Computed values

DFT (r2SCAN) run on Ti2Co4BeSi(103) surface in I41/amd, tetragonal finished: surface energy = 2.71 J m⁻²
DFT (r2SCAN) run on Dy2MgTa2WN6(110) surface in Cmcm, orthorhombic finished: surface energy = 2.33 J m⁻²
DFT (r2SCAN) run on ZnMn4N5(001) surface in I4/m, tetragonal finished: surface energy = 0.96 J m⁻²
r2SCAN+rVV10 run on ordered Bi2Te1.5S1.5(11-20) surface in R3m, rhombohedral finished: surface energy = 0.60 J m⁻²
DFT (r2SCAN) run on Li4Nd3Ge4(010) surface in Immm, orthorhombic finished: surface energy = 1.07 J m⁻²
r2SCAN+rVV10 run on ZrPd2Be3 in P6/mmm, (11-22) surface finished: surface energy = 2.27 J m⁻²
DFT-PBEsol run on TiW(111) surface in Fd-3m, cubic finished: surface energy = 2.65 J m⁻²
r2SCAN+rVV10 run on LuZn2AuTe4 in R3m, (0001) surface (remark: may be polar) finished: surface energy = 0.46 J m⁻²
DFT (r2SCAN) run on HfSF(210) surface in P213, cubic finished: surface energy = 0.14 J m⁻²
DFT (r2SCAN) run on TiSn7O16 in Immm, (010) surface finished: surface energy = 1.17 J m⁻²
DFT (r2SCAN) run on Hf5Al3N in P63/mcm, (20-21) surface finished: surface energy = 2.17 J m⁻²
DFT (r2SCAN) run on Co2NiB in Pnma, (201) surface finished: surface energy = 2.58 J m⁻²
DFT (r2SCAN) run on K2Na5F in P-3m1, (01-14) surface finished: surface energy = 0.18 J m⁻²
DFT (r2SCAN) run on AgScS2(011) surface in Pnma, orthorhombic (remark: perhaps lowered by a distortion) finished: surface energy = 0.53 J m⁻²
DFT (r2SCAN) run on LiNbO2F2(100) surface in P21, monoclinic (remark: may be polar) finished: surface energy = 2.16 J m⁻²
DFT (r2SCAN) run on Cs2ZrTe3 in P21/c, (100) surface finished: surface energy = 0.15 J m⁻²